Si–Si bond cleavage in the SiGe cluster model SiF3-Si(SiH3)(GeH3)2 by OH⁻ in aqueous solution, with 3 extra explicit water molecules and 1 M etchant, via an associative route
functional: LC-ωPBE-D3(BJ)/SMD//B3LYP-D4
remark: this method missed its lab check; in ωB97M-V/SMD it lies below a neighboring minimum, so is no barrier from that side
Gibbs energy of the third transition state relative to the separated reactants (H transfer, 25 °C): -11.7 kJ/mol

the aqueous cleavage of the Si-N bond of Si(NH2)2(OH)-NHSiH3 (a cluster model of silicon nitride) by acid hydrolysis with H3O⁺, 6 further explicit waters, etchant at 1 mol/L, associative path
functional: ωB97M-V/SMD//B3LYP-D4
remark: this method missed its lab check; in ωB97M-V/SMD it lies below a neighboring minimum, so is no barrier from that side
Gibbs energy of the third transition state relative to the separated reactants (2 H transfers, 25 °C): -18.9 kJ/mol
Gibbs energy of the fourth transition state relative to the separated reactants (2 H transfers, 25 °C): -24.5 kJ/mol

the aqueous cleavage of the Al-P bond of Al(OH)2(H2O)-PH2 (a cluster model of AlP) by HBr, 3 further explicit waters, etchant at 1 mol/L, its parts already together, a path on which the metal first binds the new group
functional: LC-ωPBE-D3(BJ)/SMD//B3LYP-D4
remark: this method missed its lab check; in ωB97M-V/SMD it lies below a neighboring minimum, so is no barrier from that side; includes the metal's uptake of water; the metal may hold too few waters
Gibbs energy of the third transition state relative to the separated reactants (Al-P breaks, 25 °C): -61.4 kJ/mol

H3O⁺-assisted cleavage of the Si–N bond by HF in water for the SiF3-N(CH3)SiH3 cluster model of SiCN, 3 additional explicit water molecules, 1 M preassociated etchant, associative pathway
functional: LC-ωPBE-D3(BJ)/SMD//B3LYP-D4
remark: this method missed its lab check; no saddle was found, so a constrained structure stands in for it
Gibbs energy of the third transition state relative to the separated reactants (Si-N breaks, 25 °C): 15.4 kJ/mol

aqueous-phase silicon–nitrogen bond hydrolysis assisted by NH3 in silicon nitride modeled as the SiH(OH)2-NHSiH3 cluster, with 3 extra explicit water molecules and 1 M etchant, via an associative route
functional: ωB97M-V/SMD//B3LYP-D4
remark: this method missed its lab check; in ωB97M-V/SMD it lies below a neighboring minimum, so is no barrier from that side
Gibbs energy of the third transition state relative to the separated reactants (Si-N breaks, 25 °C): 22.0 kJ/mol

Si–Si scission by aqueous HF/H3O⁺ in SiH(OH)2-SiH3 (Si cluster model), 3 additional explicit water molecules, 1 M preassociated etchant, associative pathway
functional: r2SCAN-D4/SMD//B3LYP-D4
remark: this method missed its lab check; in ωB97M-V/SMD it lies below a neighboring minimum, so is no barrier from that side
Gibbs energy of the third transition state relative to the separated reactants (3 H transfers, 25 °C): 59.4 kJ/mol

the aqueous cleavage of the Si-Si bond of SiH2-Si on an edge of a ten-atom cage cut from silicon and capped with H, as on a (100) face (a cluster model of silicon) by NH2O⁻, 3 further explicit waters, etchant at 1 mol/L, associative path
functional: ωB97M-V/C-PCM//B3LYP-D4
remark: this method missed its lab check; no saddle was found, so a constrained structure stands in for it; in ωB97M-V/SMD it lies below a neighboring minimum, so is no barrier from that side
Gibbs energy of the third transition state relative to the separated reactants (Si-O forms, 25 °C): 34.2 kJ/mol

cleavage of the Zr–O bond by HF in water for the Zr(OH)3-OZr(OH)3 cluster model of ZrO2, 1 extra explicit water, etchant concentration 1 mol dm⁻³, route on which the metal binds the new group first
functional: PBE0-D3(BJ)/SMD//B3LYP-D4
remark: this method missed its lab check; no saddle was found, so a constrained structure stands in for it; includes the metal's uptake of water; the metal may hold too few waters; forms with a further bridge, which can be much lower, were left out
Gibbs energy of the third transition state relative to the separated reactants (Zr-O breaks, 25 °C): -13.9 kJ/mol

HCl-induced Ti–O bond scission in TiF3-OSi(OH)3 (a cluster representing titanium silicate) in water, pathway with the new ligand coordinating to the metal first, 3 additional explicit waters, preformed etchant complex at 1 mol/L
functional: ωB97M-V/C-PCM//B3LYP-D4
remark: this method missed its lab check; no saddle was found, so a constrained structure stands in for it; includes the metal's uptake of water; the metal may hold too few waters; forms with a further bridge, which can be much lower, were left out
Gibbs energy of the third transition state relative to the separated reactants (Ti-O breaks, 25 °C): 4.1 kJ/mol

aqueous reaction between the OH⁻ anion and Si(SiH3)3-H (a cluster analogue of silicon) that breaks the Si–H bond, with 2 extra explicit water molecules and 1 M etchant, via an associative route
functional: ωB97M-V/C-PCM//B3LYP-D4
remark: this method missed its lab check; in ωB97M-V/SMD it lies below a neighboring minimum, so is no barrier from that side
Gibbs energy of the third transition state relative to the separated reactants (H transfer, 25 °C): 44.2 kJ/mol

breaking of the germanium–silicon bond of GeH3-SiH3, a cluster mimicking SiGe, by the F⁻ anion with the NH4⁺ cation in water, 3 additional explicit water molecules, 1 M preassociated etchant, direct pathway without adduct formation
functional: DLPNO-CCSD(T)/CBS//B3LYP-D4 plus ωB97M-V/SMD solvation
remark: this method missed its lab check; in ωB97M-V/SMD it lies below a neighboring minimum, so is no barrier from that side
Gibbs energy of the third transition state relative to the separated reactants (H transfer, 25 °C): 175.4 kJ/mol

aqueous Si(OH)2F-OSiH3 + HF2⁻ reaction (Si–O cleavage, SiO2 cluster model), with 2 extra explicit water molecules and 1 M etchant, via an associative route
functional: ωB97M-V/SMD//B3LYP-D4
remark: this method missed its lab check; no saddle was found, so a constrained structure stands in for it
Gibbs energy of the third transition state relative to the separated reactants (Si-O breaks, 25 °C): 28.8 kJ/mol